DFT results

Compound	Space group	System	Functional	Result
PdIrTi2Si4	Pm	point defect Ti_Ir (q = 0), 32-atom cell, from the pure elements	PET-OMat-S (machine-learned potential)	formation energy E_f -0.4 eV
Sn5Ba2Ge	Amm2	-	PET-OMAD-S (machine-learned potential)	formation enthalpy -0.5 eV atom⁻¹